DFT results

wurtzite GaN with Sc on 16.7% of the cation sites, (0001) film at +1% biaxial strain, one quasi-random Ga40Sc8N48 cell by r²SCAN+rVV10 (remark: not checked against measurements) → static permittivity perpendicular to c (at fixed strain) 10.37, static permittivity along c (at fixed strain) 12.07
wurtzite AlN with Li on 4.17% of the cation sites and P on 4.17% of the cation sites, stress-free, one quasi-random Al44Li2P2N48 cell by DFT-PBEsol → static permittivity perpendicular to c (at fixed strain) 8.58, static permittivity along c (at fixed strain) 10.28
wurtzite AlN with 4.17% Ga and 4.17% La on the cation sublattice, stress-free, Al₄₄Ga₂La₂N₄₈ SQS supercell, one configuration by DFT-PBEsol → static permittivity perpendicular to c (at fixed strain) 9.23, static permittivity along c (at fixed strain) 10.93
wurtzite Al₀.₆₇Sc₀.₃₃N with 8.33% Mg and 8.33% Ti on the cation sublattice, stress-free, Al₂₄Sc₁₆Ti₄Mg₄N₄₈ SQS supercell, one configuration by DFT-HSE06 → static permittivity perpendicular to c (at fixed strain) 9.88, static permittivity along c (at fixed strain) 15.34
w-AlN:La with La at 16.7% of cation sites, stress-free, Al₄₀La₈N₄₈ SQS supercell, one configuration by DFT-r2SCAN → static permittivity perpendicular to c (at fixed strain) 11.23, static permittivity along c (at fixed strain) 13.20
w-GaN:Sc with Sc at 25% of cation sites, (0001) epitaxial film, +3% biaxial strain, alloy modeled by one Ga₃₆Sc₁₂N₄₈ SQS by r²SCAN+rVV10 (remark: not checked against measurements) → static permittivity perpendicular to c (at fixed strain) 11.24, static permittivity along c (at fixed strain) 14.42
w-GaN:In with In at 16.7% of cation sites, (0001) epitaxial film, +3% biaxial strain, alloy modeled by one Ga₄₀In₈N₄₈ SQS by r²SCAN+rVV10 (remark: not checked against measurements) → static permittivity perpendicular to c (at fixed strain) 11.21, static permittivity along c (at fixed strain) 11.70
wurtzite AlN with In on 4.17% of the cation sites and Gd on 4.17% of the cation sites, stress-free, one quasi-random Al44In2Gd2N48 cell by DFT (LDA) → static permittivity perpendicular to c (at fixed strain) 8.64, static permittivity along c (at fixed strain) 10.22